Computed values

1. (2,4-dimethylpentadienyl)(ethylcyclopentadienyl)ruthenium adsorbed on amorphous SiO2 with 2.1 OSiMe3 and 2.1 OH per nm², 0.69 intact molecules per nm²: ωB97M-V//r2SCAN+rVV10 (remark: not checked against measurements; distant slab atoms move, so it may depend on the cell's size; one small patch, and a learned potential made the glass; the surface is metastable, as it has a lower form) electronic adsorption energy ΔE$_{ads}$, exothermic negative -1.01 eV
2. Ru(dmbd)(CO)3 adsorbed on Ru(0001) precovered with 5.0 O per nm², 1.59 nm² cell, dmbd: 2,3-dimethylbutadiene: RPBE//rev-vdW-DF2 (remark: the same calculation in rev-vdW-DF2 missed its lab check on clean surfaces) adsorbate binding energy (negative = attractive) -0.23 eV
3. N$_{2}$O(ads) on a-Al$_{2}$O$_{3}$, OH site density 7.2 /nm², 0.90 intact molecules per nm²: rev-vdW-DF2//r2SCAN+rVV10 (remark: not checked against measurements; one small patch, and a learned potential made the glass; the surface is metastable, as it has a lower form) electronic adsorption energy ΔE$_{ads}$, exothermic negative -0.37 eV
4. SiCl4 adsorbed on Si(111), with one CH3 on each top Si atom, coverage 0.87 per nm², intact: HSE06-D3//r2SCAN+rVV10 (remark: not checked against measurements) electronic adsorption energy ΔE$_{ads}$, exothermic negative -0.37 eV
5. HCl on chlorinated monoclinic HfO$_{2}$($\bar{1}$11) with 2.3 terminal and 6.9 bridging Cl per nm², 0.76 intact molecules per nm²: HSE06-D3//r2SCAN+rVV10 (remark: not checked against measurements) electronic adsorption energy ΔE$_{ads}$, exothermic negative -0.32 eV
6. BH$_{3}$ on (CH$_{3}$)$_{3}$CN/Mo(110) at a precoverage of 1.7 (CH$_{3}$)$_{3}$CN/nm², 1.75 nm² of surface per periodic cell: RPBE//rev-vdW-DF2 (remark: the same calculation in rev-vdW-DF2 missed its lab check on clean surfaces) adsorbate binding energy (negative = attractive) -2.46 eV
7. SiH$_{2}$Cl$_{2}$ adsorbed on a β-Si$_{3}$N$_{4}$(0001) surface terminated with 6.0 NH$_{2}$ nm⁻² and 6.0 NH nm⁻², 0.67 intact molecules per nm²: RPA@PBEsol//r2SCAN+rVV10 (remark: not checked against measurements) electronic adsorption energy ΔE$_{ads}$, exothermic negative -0.36 eV